Task: estimate the r2SCAN meta-GGA result for the (110) surface of Nd2NCl3 in Pbcn (ending in half a plane of Cl over Cl) (remark: 4f levels left out).
Answer: unoccupied surface-state depth (Ec − Ess) 0.19 eV and direction-averaged surface stress (tensile positive) 0.2 N/m

Q: What does r2SCAN meta-GGA give for Al4As4CdS(11-20) in R3m, no. 160 (Al4As4CdS termination above Al4As4CdS)?
A: The unoccupied surface-state depth (Ec − Ess) is 0.46 eV and the direction-averaged surface stress (tensile positive) is 0.5 N/m.

Q: What does r2SCAN meta-GGA give for BaNd2O5Pt(100) in P4/mbm, no. 127 (Nd termination above 2 O) (remark: The ionisation energy lies outside the usual range, so it may be wrong; 4f levels left out)?
A: The unoccupied surface-state depth (Ec − Ess) is 2.23 eV and the direction-averaged surface stress (tensile positive) is 0.4 N/m.

Task: estimate the r2SCAN meta-GGA result for AgAuF5(01-1) in P-1, no. 2 (F termination above F and AgAuF).
Answer: unoccupied surface-state depth (Ec − Ess) 0.38 eV and direction-averaged surface stress (tensile positive) 0.5 N/m